First-principles data

1. trigonal intermetallic W3CrFe8 (space group P3m1): PBE (remark: doubtful) N(E) within ~0.4 eV of E_F 1.232 states/eV per atom, spin polarization ratio near the Fermi energy 6.26 %, maximum site-projected spin moment 1.195 μ_B
2. tetragonal barium calcium titanium oxide (BaCaTi2O6) (space group P4/mmm), at 8 GPa: PET-OMat-S (machine-learned potential) average volume per atom 11.9 Å3/atom
3. MgZnSiO4 (space group C2/m), -2% uniaxial strain along [010]: GLLB-SC electron effective mass m* 0.43 m0
4. Al5As4Sb (space group R3m), -0.8% uniaxial strain along [0001]: PET-OMat-S (machine-learned potential) strain energy E_s 0.561 meV per atom, σ (uniaxial, tension positive) -0.923 GPa